Simulation summary

1. In4Ga4PSb7 (Pm): DFT-r2SCAN theoretical gap between filled and empty levels 0.061 eV
2. TaHfS₂Se₂, Ti_Hf in a sheet, substitution level 1/6: DFT-r2SCAN theoretical gap between filled and empty levels 0.041 eV